Calculated properties

| compound | space group | system | theory | remark | Pt off-centering distance d_off [angstrom] |
|---|---|---|---|---|---|
| zinc-blende GeSi | F-43m | platinum on the germanium site (PtGe), ordered structure, neutral charge state | DFT-r2SCAN | rough, as its electronic state depends on the k-points | 0.15 |